DFT results

Q: What does r2SCAN meta-GGA give for orthorhombic LaPtAl4 intermetallic [Cmcm, #63]?
A: The principal component of the electric field gradient at the platinum site is -5.39 ×10²¹ V/m² and the Pt quadrupolar asymmetry parameter ηQ is 0.99.

Q: What does r²SCAN+rVV10 give for trigonal La2Ir intermetallic [P-3m1, #164]?
A: The principal component of the electric field gradient at the iridium site is -2.16 ×10²¹ V/m² and the Ir quadrupolar asymmetry parameter ηQ is 0.00.